Calculated properties

transition-state theory on HSE06-D3(BJ)//r2SCAN+rVV10 run on Si0.5Ge0.5(100), OH-terminated Si and H-terminated Ge in each dimer, on alternate sides of the row, etch step (*GeH)(*Si)2Si(OH) + H2O(g) → (*Si)2Si(OH)2 + *GeH2 (H2O breaking the Si-Ge dimer bond), site Si initially bonded to O (1.66 Å), Si (2.35 Å), Si (2.37 Å) and Ge (2.47 Å), 1.22 nm² cell (remark: r2SCAN+rVV10 missed its lab check on barriers; one random arrangement of the alloy) finished: log10 of the reaction rate per free site (s⁻¹) from the gas at 1 Torr and 25 °C = -11.0, log10 of the reaction rate per free site (s⁻¹) from the gas at 1 Torr and 250 °C = -5.3, log10 of the reaction rate per free site (s⁻¹) from the gas at 1 Torr and 600 °C = -2.2, log10 of the first-order rate constant in s⁻¹ for reaction of the adsorbed reactant at 25 °C = -10.3, log10 of the first-order rate constant in s⁻¹ for reaction of the adsorbed reactant at 250 °C = -0.7, log10 of the first-order rate constant in s⁻¹ for reaction of the adsorbed reactant at 600 °C = 4.4
harmonic transition-state theory on rev-vdW-DF2 run on reaction Al(C2H5)3* → Al(C2H5)2* + C2H5* on Al-terminated γ-TiAl(110) precovered with 8.8 CH3 per nm², supercell area of 1.37 nm² (remark: this method missed its lab check on clean surfaces' barriers; the layer has a lower arrangement that the search missed; the surface itself rearranges; the search may have missed a lower arrangement of the layer; may include a further rebuilding of the surface; the layer is metastable; may be too fast, as any rise to the separated fragments isn't counted) finished: log10 of the reactive sticking probability at 300 °C, assuming no blocking by the layer = -13.8
DFT-HSE06 run on diamond cubic Si in Fd-3m, S on Si's site next to interstitial Cl, in its lowest form at each charge finished: minimum principal component of the elastic dipole tensor, charge state +1, Fermi level at the valence band maximum (positive for expansion) = 0.0 eV, median eigenvalue of Pij for q = +1 and EF = Ev (positive = lattice expansion) = 0.8 eV, largest elastic dipole eigenvalue at charge +1, Fermi energy at the valence-band maximum (positive if the lattice expands) = 31.1 eV
r2SCAN on HSE06 geometries run on HfZrO4 in Pc, substitutional nitrogen impurity at the oxygen site complexed with a substitutional magnesium impurity at the hafnium site, polar orthorhombic phase, Hf and Zr in alternate (001) planes, charge +2, spin 1/2, on the O site with 2 Hf and 1 Zr at a mean 2.11 Å, about C1 symmetry, nucleus: Mg with 6 O at 1.93 to 2.33 Å and 1 N at 2.30 Å, part of the defect, 2.3 Å from the atom with the most spin (remark: the isotropic part lacks core polarization) finished: ²⁵Mg isotropic hyperfine coupling constant = 1.24 MHz, ²⁵Mg axial hyperfine parameter b (A∥ = a + 2b) = 0.17 MHz
RPBE run on RuSi in Pm-3m, (110)[001] shear with a fixed superimposed hydrostatic pressure of 8 GPa, other stresses relaxed to their hydrostatic values, stress and strain in excess of the hydrostatic preload (remark: not checked against measurements; in r2SCAN an instability sets in before the peak) finished: τ_ideal (true shear stress, first peak) = 17.3 GPa, engineering shear strain at peak shear stress = 31.5 %
r2SCAN on r2SCAN+rVV10 geometries run on amorphous MgAl2O4, one H2 molecule, at one cell's lowest site, centred 2.34 Å from the nearest atom of the undisturbed glass, closest contact H to O 2.23 Å (remark: not checked against measurements; a learned potential made the glass) finished: ΔE_sol (free gas → dissolved state, negative if exothermic) = 0.04 eV
DFT-PBEsol run on Co in P63/mmc, step along [1-210] (that of faces tilted towards (10-10)) on the (10-11) surface, unreconstructed, terrace ending in a close pair of planes, one layer high, from the vicinal (40-43) surface with terraces 17.0 Å wide, second lowest-energy edge termination in PBEsol, whose least coordinated atom is Co with 6 neighbours (remark: such dipoles came out smaller than the few measured ones) finished: step dipole per period along the edge (positive values lower the work function) = 0.223 D
PBEsol on HSE06 geometries run on rutile TiO2 in P4_2/mnm, substitutional magnesium impurity at the titanium site complexed with a substitutional fluorine impurity at the oxygen site, charge 0, spin 1/2, about C1 symmetry, nucleus: Mg with 1 F at 2.01 Å and 5 O at 2.02 to 2.06 Å, part of the defect, 2.06 Å from the atom with the most spin (remark: this charge is never the stable one) finished: ²⁵Mg quadrupolar coupling constant CQ = 4.36 MHz, net spin within the atom's Voronoi cell = -0.002 electrons
harmonic transition-state theory on r2SCAN+rVV10//rev-vdW-DF2 run on the reaction Al(N(CH3)2)I2* → Al(N(CH3)2)I* + I* on Al-terminated D023-ZrAl3(110) (remark: the same calculation in rev-vdW-DF2 missed its lab check on barriers; no saddle was found on the path) finished: base-10 logarithm of the per-site reverse rate constant in s⁻¹ at 300 °C and unit coverages = 10.5, log10 of the fraction of gas-phase collisions with the surface that lead to reaction at 300 °C = 0.0
HSE06 ΔSCF on r2SCAN geometries run on a-Ga-Zn-O (cation ratio Ga:Zn = 5:1), Ga atom (with a share of the trapped electrons; neighbours O at 1.91, 1.92 and 1.98 Å; nearest metal Ga at 2.60 Å; 1.38 Å from the defect) at an O vacancy (charge 0; the missing O was bonded to 3 Ga; nearest metals Ga at 1.4 Å, Ga at 1.6 Å, Ga at 2.0 Å, Ga at 2.8 Å and Zn at 3.1 Å) (remark: not checked against measurements; a learned potential made the glass) finished: Ga 2p binding energy relative to the average for gallium in the defect-free film = -0.62 eV
DFT-HSE06 run on alpha-quartz SiO2 in P3221, B on Si's site next to Ge on Si's site, net spin 2 μB at charge +1 and 1 μB at charge 0, in a metastable form at charge 0 (remark: from an extrapolated curve; such values missed their lab check) finished: structural relaxation energy of the q = +1 state from the atomic positions of the q = 0 state = 0.93 eV, S (q = +1, from the q = 0 geometry) = 24
rev-vdW-DF2 run on Si2H6(ads) → SiH3SiH2(ads) + H(ads) over Cp-precovered (1.9 per nm²) Ni/Si-terminated NiSi(111), supercell area of 1.54 nm² (remark: this method missed its lab check on clean surfaces' barriers; getting through the layer probably has a higher barrier) finished: barrier height from the adsorbed reactant to the transition state = 0.15 eV, transition-state energy relative to the separately adsorbed products = 1.43 eV, TS energy vs. gas-phase reactant = -0.33 eV